Calculations on Au1 Hf1 Na1 O3 in C2/m with DFT (r2SCAN) yield a calculated energy band gap of 2.10 eV.
Calculations on In2 O5 Ru1 in P-3m1 with DFT (r2SCAN) (remark: the magnetic order is undecided) yield a largest site-resolved magnetic moment of 1.03 μ_B and a magnetisation μ_0M of 0.00 T.
With DFT (r2SCAN), we obtain for Al3 Mg1 O8 Sb1 in R-3m an atomic volume of 10.5 A^3/atom.
With DFT (r2SCAN), we obtain for Fe1 S6 Ti3 in P-31c a D_calc of 3.70 g/cm^3, a cohesion energy of 5.03 eV/atom and a total DOS at the Fermi energy of 0.344 per eV per atom.
Calculations on CoPd2ZrO6 in P1 with r2SCAN+U yield an atomic volume of 11.3 A^3/atom.
Calculations on Bi2 Ni1 O5 in P1 with r2SCAN+U+rVV10 yield a calculated energy band gap of 0.20 eV.
With DFT (r2SCAN), we obtain for the Co3 Si2 Tc1 V2(211) surface in Pn-3m a γ_surf of 2.66 J/m².
With DFT (r2SCAN), we obtain for Mn1 N2 Sc1 in P4/nmm an atomic volume of 10.3 A^3/atom.
With DFT (r2SCAN), we obtain for Ag3 Ni1 Pd6 Se8 in P1 a D_calc of 8.06 g/cm^3, an E_hull (compound itself excluded from the hull) of 36 meV per atom, a cohesion energy of 3.52 eV/atom and a total DOS at the Fermi energy of 0.28 per eV per atom.
Calculations on the Co2 Ga2 Gd1(105) surface in I4/mmm with DFT (r2SCAN) yield a γ_surf of 1.25 J/m².
Calculations on Al4 Bi2 O10 in Pbam with r2SCAN+rVV10 yield a ΔH_f of -2.48 eV/atom.
With DFT (r2SCAN), we obtain for B2 Co1 Mn1 in Pmc2_1 an energy lowering from the most stable collinear to a spiral spin structure of 0.0 meV per magnetic atom, a share of the cost of twisting the spins removed by exchange frustration of 10 %, a canting angle from collinear alignment of the spin spiral's closest spins that rotate relative to each other of 0.00 ° and a magnitude of the spin-spiral wave vector q of 0 ° per nm.
Calculations on Ba1 Ga3 La5 in P2_1/m with DFT (r2SCAN) yield a D_calc of 5.97 g/cm^3, an E_hull (compound itself excluded from the hull) of 23 meV per atom, a cohesion energy of 3.83 eV/atom and a total DOS at the Fermi energy of 0.57 per eV per atom.
With hybrid DFT (HSE06), we obtain for Cu2 La1 O4 Sr1 in Pmma a largest site-resolved magnetic moment of 0.67 μ_B, a magnetisation μ_0M of 0.00 T and an E(lowest non-FM order) − E(FM) of -201 meV per magnetic atom.
Calculations on Be2 N6 Si3 Zn1 in Cm with a learned potential, harmonic, on a structure that the potential relaxed and DFT didn't yield a lowest Γ-point optical phonon frequency from a machine-learned potential (negative if imaginary) of 207 cm^-1, a highest zone-centre mode wavenumber from an ML force field neglecting LO/TO splitting of 1006 cm^-1, a lowest phonon frequency at cell-doubling wavevectors from a machine-learning potential (negative if imaginary) of 145 cm^-1, a frequency of the most unstable phonon mode with a machine-learned interatomic potential (negative, or 0 if all modes are stable) of 0 cm^-1, a maximum phonon frequency (machine-learning potential) of 1153 cm^-1 and a mean phonon frequency ⟨ω⟩ (MLIP) of 585 cm^-1.
With DFT (r2SCAN), we obtain for In1 Si6 in P-3m1 an atomic volume of 21.3 A^3/atom.
Calculations on Fe4 Ni3 Pt1 Si16 in P4/mmm with DFT (PBEsol) yield a ΔH_f of -0.47 eV/atom.
With r2SCAN+rVV10, we obtain for Bi2 Hf2 Si3 in P2_1/c a ΔH_f of -0.41 eV/atom.
Calculations on Ge1 Mn1 Nd1 in P4/nmm with DFT (r2SCAN) yield a ΔH_f of -0.69 eV/atom.
With r2SCAN+rVV10, we obtain for Mo1 O6 Sn3 in Pc a net magnetization of 0.00 μ_B/atom.
With DFT (r2SCAN), we obtain for Ge1 Hf1 Mg1 O6 Zn1 in P2_1/c (spin-unpolarized) an atomic volume of 12.2 A^3/atom.
With DFT (r2SCAN), we obtain for Cu1 O3 V1 in Im-3 a largest site-resolved magnetic moment of 0.54 μ_B, a magnetisation μ_0M of 0.00 T and a modulus of the electron spin polarization P(E_F) of 100 %.
Calculations on O4 Tc1 Ti1 in P-42_1m with r2SCAN+U yield a net magnetization of 0.00 μ_B/atom.
With DFT (r2SCAN), we obtain for Cu2 Ir1 O4 in P-1 a largest site-resolved magnetic moment of 0.60 μ_B, a magnetisation μ_0M of 0.00 T and a modulus of the electron spin polarization P(E_F) of 0.00 %.
Calculations on YW4B in Pmmn with DFT (r2SCAN) yield an atomic volume of 16.4 A^3/atom.
Calculations on O7 Ru2 Zr1 in P2_1/c with r2SCAN+rVV10 yield a D_calc of 5.95 g/cm^3, an E_hull (compound itself excluded from the hull) of 85 meV per atom and a cohesion energy of 5.74 eV/atom.
Calculations on Ge3 Si1 in R-3m with DFT (r2SCAN) yield a ΔH_f of 0.01 eV/atom.
Calculations on Se1 Si1 Te1 in C2/m with G0W0 with spin-orbit coupling yield a calculated energy band gap of 2.13 eV.
With DFT (PBEsol), we obtain for the (12-32) surface of V9InSn2 in P-3c1 an electron work function of 4.26 eV.
With DFT (r2SCAN), we obtain for F1 N1 W1 in I4_1/a a D_calc of 9.74 g/cm^3, an E_hull (compound itself excluded from the hull) of 129 meV per atom, a cohesion energy of 5.86 eV/atom and a total DOS at the Fermi energy of 0.26 per eV per atom.
With DFT (r2SCAN), we obtain for the Al1 Cu3 Ga4 N4 V12(0001) surface in R3 a γ_surf of 2.56 J/m².
With r2SCAN+rVV10, we obtain for Br2 Ca2 Te1 in P-3m1 a net magnetization of 0.00 μ_B/atom.